At the HSE06 level, NiPdHf3Si3 in Amm2 shows a DOS within ~0.4 eV of EF of 0.298 states/eV per atom.

According to rMS-RPBEl, neutral antisite Au on the La sublattice in AlAu6La2 in P-3m1 (supercell of 27 atoms) has a DOS within ~0.4 eV of EF of 0.375 states/eV per atom.

At the PBEsol level, a Ge-on-Al substitution (4-fold site) in Al3ZnPd4La2 in C222 (1 out of 9) shows a DOS within ~0.4 eV of EF of 0.652 states/eV per atom.

At the LDA level, gamma-ZrH in P42/mmc shows a DOS within ~0.4 eV of EF of 0.588 states/eV per atom.